{"compound": "tetragonal Al₄AuGaSc", "space_group": "P4/mmm, tetragonal", "method": "PET-MAD-S 1.6 (machine-learned potential)", "modulus of rigidity (Hill average) [GPa]": 34.01, "Young's modulus E in the Hill approximation [GPa]": 90.64, "c11 [GPa]": 172.8, "c12 [GPa]": 29.10, "c13 [GPa]": 69.31, "c33 [GPa]": 131.4}
{"compound": "chalcopyrite BeGeN₂", "method": "MACE-MPA-0 (machine-learned potential)", "modulus of rigidity (Hill average) [GPa]": 143.9, "Young's modulus E in the Hill approximation [GPa]": 347.6, "c11 [GPa]": 313.3, "c12 [GPa]": 138.2, "c13 [GPa]": 141.1, "c33 [GPa]": 313.5}
{"compound": "tetragonal AsIn₄NP₂", "space_group": "P4̄m2, tetragonal", "method": "GFN1-xTB (tight binding)", "modulus of rigidity (Hill average) [GPa]": 20.35, "Young's modulus E in the Hill approximation [GPa]": 55.21, "c11 [GPa]": 99.14, "c12 [GPa]": 41.22, "c13 [GPa]": 51.99, "c33 [GPa]": 88.35}
{"compound": "tetragonal Rh₆ScZr", "space_group": "P4/mmm, tetragonal", "method": "PET-OMat-S (machine-learned potential)", "modulus of rigidity (Hill average) [GPa]": 94.75, "Young's modulus E in the Hill approximation [GPa]": 245.7, "c11 [GPa]": 347.5, "c12 [GPa]": 96.59, "c13 [GPa]": 160.4, "c33 [GPa]": 283.6}
{"compound": "monoclinic S₃Sb₂Se", "space_group": "Cm, monoclinic", "method": "PET-MAD-S 1.6+D3(BJ) (machine-learned potential)", "modulus of rigidity (Hill average) [GPa]": 14.27, "Young's modulus E in the Hill approximation [GPa]": 36.15, "max. Γ phonon freq. (computed cell) [cm-1]": 361.6, "E_mix (ref. SbSe₂ and SbS₂, both C2/m) [meV/atom]": -3.027, "Poisson's ratio νH in the Hill approximation": 0.267}
{"compound": "zincblende BeSe", "method": "DFT-PBEsol", "modulus of rigidity (Hill average) [GPa]": 53.81, "Young's modulus E in the Hill approximation [GPa]": 131.9, "c11 [GPa]": 131.7, "c12 [GPa]": 54.27, "c44 [GPa]": 67.09, "max. Γ phonon freq. (computed cell) [cm-1]": 611.9}
{"compound": "tetragonal CaP₄Pd₂", "space_group": "I4/mmm, tetragonal", "method": "DFT-HSE06", "modulus of rigidity (Hill average) [GPa]": 31.36, "Young's modulus E in the Hill approximation [GPa]": 85.35, "c11 [GPa]": 200.3, "c12 [GPa]": 42.90, "c13 [GPa]": 64.10, "c33 [GPa]": 176.8}
{"compound": "Hf2TaVC4", "space_group": "Cmmm", "method": "PET-OMat-S (machine-learned potential)", "modulus of rigidity (Hill average) [GPa]": 183.8, "Young's modulus E in the Hill approximation [GPa]": 442.9, "Poisson's ratio νH in the Hill approximation": 0.205, "speed of sound (longitudinal, polycrystalline) [km/s]": 6.524, "polycrystalline transverse sound velocity [km/s]": 3.976, "Debye temperature ΘD from the average sound velocity [K]": 581.5}
{"compound": "hexagonal Al₃AuCa₃Ge₂", "space_group": "P6̄2m, hexagonal", "method": "PET-OMat-S (machine-learned potential)", "modulus of rigidity (Hill average) [GPa]": 49.91, "Young's modulus E in the Hill approximation [GPa]": 117.9, "c11 [GPa]": 115.4, "c12 [GPa]": 30.67, "c13 [GPa]": 31.96, "c33 [GPa]": 137.6}
{"compound": "cubic CuNi₄Ti", "space_group": "F4̄3m, cubic", "method": "DFT-PBEsol", "modulus of rigidity (Hill average) [GPa]": 103.3, "Young's modulus E in the Hill approximation [GPa]": 265.6, "c11 [GPa]": 318.6, "c12 [GPa]": 150.8, "c44 [GPa]": 118.7, "Poisson's ratio νH in the Hill approximation": 0.286}
{"compound": "tetragonal Br₃INa₄", "space_group": "I4̄2m, tetragonal", "method": "PET-OMat-S (machine-learned potential)", "modulus of rigidity (Hill average) [GPa]": 2.49, "Young's modulus E in the Hill approximation [GPa]": 7.03, "c11 [GPa]": 15.35, "c12 [GPa]": 13.13, "c13 [GPa]": 11.64, "c33 [GPa]": 13.86}
{"compound": "trigonal Ba₂CdO₃", "space_group": "P3̄m1, trigonal", "method": "DFT-PBEsol", "modulus of rigidity (Hill average) [GPa]": 15.96, "Young's modulus E in the Hill approximation [GPa]": 45.26, "Poisson's ratio νH in the Hill approximation": 0.417, "speed of sound (longitudinal, polycrystalline) [km/s]": 4.066, "polycrystalline transverse sound velocity [km/s]": 1.530, "Debye temperature ΘD from the average sound velocity [K]": 198.5}